Calculated properties

hexagonal SnV4B2Se (P-6m2) by GGA-PBEsol -> density of states within about 0.2 eV of the Fermi level 0.581 states/eV per atom, shear modulus (Hill average) 105.3 GPa, Young's modulus (Hill average) 261.5 GPa, elastic constant C11 277.9 GPa, elastic constant C12 96.09 GPa, elastic constant C13 121.3 GPa
C2GeSi (P3m1) by HSE -> density of states within about 0.2 eV of the Fermi level 0.169 states/eV per atom
beta-cristobalite silica (I-42d), (001) in-plane biaxial strain of +1.6%, no out-of-plane cell relaxation by HSE06+BSE -> binding energy of the lowest direct exciton 1.387 eV, refractive index at 589 nm with excitons 1.540; vs lab value: unstrained SiO2 (quartz, P3121): refractive index = 1.553 (at 589.3 nm, 293 K); unstrained SiO2 (α-quartz, P3121): exciton binding energy = 0.6 eV (single crystal, approximate, absorption edge minus first exciton peak)
chalcopyrite zinc germanium arsenide by GW (G₀W₀@r2SCAN) -> calculated band gap 1.2 eV; vs lab value: band gap = 1.15 eV (chalcopyrite, 300 K)
rhombohedral PtLa2Te (R-3m) by r2SCAN+rVV10 -> volume 31 Å³/atom
monoclinic Sc3K3Se2STe3 (Cm), under uniaxial strain of +1.6% in the [100] direction by GGA-PBEsol -> lowest optical phonon at the zone centre (negative if imaginary) 79.38 cm⁻¹
IrAgCu2 (P2/m) by BLYP -> density of states within about 0.2 eV of the Fermi level 0.769 states/eV per atom, mean Fermi velocity 3.541 10⁵ m/s
monoclinic lead metaantimonate (C2/m), lattice parameters set to PbV2O6 values by HSE (remark: without LO-TO splitting) -> top optical phonon 851 cm-1